DFT results

Task: estimate the HISS + one-dimensional multiphonon theory with HSE06 coupling result for Ti<sub>Hf</sub>-V<sub>O</sub> in m-hafnium oxide (O site surrounded by 3 Hf atoms averaging 2.08 Å away, m<sub>tot</sub>(q = +2) = 0 μB, m<sub>tot</sub>(q = +1) = 1 μB) (remark: from an extrapolated curve; other routes probably dominate; such values missed their lab check badly, and real capture can be far faster).
Answer: direct multiphonon-emission cross section for conduction-band electron capture at room temperature, q = +2 3e-21 cm²

Q: What does DD-r2SCAN + one-dimensional multiphonon theory with HSE06 coupling give for Ta<sub>Hf</sub>-H<sub>i</sub> in HZO (space group No. 7) (net magnetization 0 μB (q = 0), 1 μB (q = -1), metastable geometry for q = -1) (remark: from an extrapolated curve; such values missed their lab check badly, and real capture can be far faster)?
A: The direct multiphonon-emission cross section for conduction-band electron capture at room temperature, q = 0 is 2.2e-15 cm².

Task: estimate the HSE06 + one-dimensional multiphonon theory result for Hf on Al's site next to interstitial H in α-Al2O3 (space group R-3c) (net spin 0 μB at charge 0 and 1 μB at charge -1) (remark: such values missed their lab check badly, and real capture can be far faster).
Answer: direct multiphonon-emission cross section for conduction-band electron capture at room temperature, q = 0 8.9e-17 cm², direct multiphonon-emission cross section for conduction-band electron capture at 150 K, q = 0 1.2e-16 cm², direct multiphonon-emission cross section for conduction-band electron capture at 450 K, q = 0 8.1e-17 cm², electron capture coefficient C<sub>n</sub> at room temperature by direct multiphonon capture, initial charge state 0 1.7e-09 cm³/s and E<sub>a</sub> of the electron capture cross section around 300 K, defect initially in charge state 0 -0.01 eV

Task: estimate the HISS + one-dimensional multiphonon theory with HSE06 coupling result for P<sub>N</sub>-Ga<sub>i</sub> in wurtzite gallium nitride (net magnetization 0 μB (q = +3), 1 μB (q = +2), metastable geometry for q = +3) (remark: one charge is never the lowest (negative U); other routes probably dominate; such values missed their lab check badly, and real capture can be far faster).
Answer: direct multiphonon-emission cross section for conduction-band electron capture at room temperature, q = +3 5.6e-18 cm²